Simulation summary

Crystal, Symmetry, Case, Method, Result
Nb2Re2S5Te3, "P3m1, No. 156", -, rev-vdW-DF2, density of states N(E) averaged over approximately E_F ± 0.4 eV 0.736 states/eV per atom
C2CuN2Se2, "C2/m, No. 12", -, r²SCAN, density of states N(E) averaged over approximately E_F ± 0.4 eV 0.213 states/eV per atom; spin polarisation near the Fermi level -10.58 %; largest atomic spin magnetic moment 0.264 μ_B
TaNb2MoS8, Pmm2, at 0.5 GPa, r2SCAN+D3(BJ), density of states N(E) averaged over approximately E_F ± 0.4 eV 0.535 states/eV per atom
NbRh2, "P63/mmc, No. 194", -, BEEF-vdW, density of states N(E) averaged over approximately E_F ± 0.4 eV 1.210 states/eV per atom
Cu6Hf2TaAs6, P-31m, -3% biaxial strain in the (11-20) plane, r²SCAN, "density of states N(E) averaged over approximately E_F ± 0.4 eV 0.347 states/eV per atom; ΔE vs. the undeformed cell 18.05 meV per atom; average in-plane normal stress (+ tensile, − compressive) -5.827 GPa"
Zr4Pt2NiPd, "P1, No. 1", -, LDA, density of states N(E) averaged over approximately E_F ± 0.4 eV 0.819 states/eV per atom
Co6NiTa2Si2, "P3m1, No. 156", -, r²SCAN, density of states N(E) averaged over approximately E_F ± 0.4 eV 0.825 states/eV per atom
Mo2VSnSe8, P3m1, -, r2SCAN+rVV10, density of states N(E) averaged over approximately E_F ± 0.4 eV 0.531 states/eV per atom; spin polarisation near the Fermi level 26.93 %; largest atomic spin magnetic moment 1.446 μ_B
La2PtAuGa4Al8, "I4/mmm, No. 139", -, GGA-PBEsol, density of states N(E) averaged over approximately E_F ± 0.4 eV 0.241 states/eV per atom; Hill shear modulus 55.23 GPa; aggregate Young's modulus Y (VRH) 139.1 GPa; elastic constant C11 149.2 GPa; elastic constant C13 68.19 GPa; elastic constant C33 155.9 GPa
VFe5S8, Pm, -0.8% biaxial strain in the (001) plane, GGA-PBEsol, "density of states N(E) averaged over approximately E_F ± 0.4 eV 0.722 states/eV per atom; ΔE vs. the undeformed cell 1.160 meV per atom; average in-plane normal stress (+ tensile, − compressive) -1.573 GPa"
Sc2Hf5ZrN8, I4/mmm, -3% biaxial strain in the (110) plane, rSCAN, density of states N(E) averaged over approximately E_F ± 0.4 eV 0.263 states/eV per atom
Ni3GeS4, "Fmm2, No. 42", -, r2SCAN-L, density of states N(E) averaged over approximately E_F ± 0.4 eV 0.820 states/eV per atom
TiRh4Zn2Ge, "P4/mmm, No. 123", P4/mmm order with 100% unlike pairs, vdW-DF-cx, density of states N(E) averaged over approximately E_F ± 0.4 eV 0.349 states/eV per atom
TiNb3S8, "P-3m1, No. 164", -, TPSS, density of states N(E) averaged over approximately E_F ± 0.4 eV 0.505 states/eV per atom
Ti8C2N3, "C2/m, No. 12", at 12 GPa, LDA, density of states N(E) averaged over approximately E_F ± 0.4 eV 0.493 states/eV per atom
Ti2Co3Ge, "P63/mmc, No. 194", on the lattice of Hf2Co3Ge, HSE, density of states N(E) averaged over approximately E_F ± 0.4 eV 0.655 states/eV per atom